Calculated properties

hexagonal WC in P-6m2, hexagonal by vdW-DF3-opt2 → unit-cell edge length a 2.911 Å, lattice parameter c 2.840 Å; vs observed: a = 2.906, c = 2.839 Å (α, hexagonal)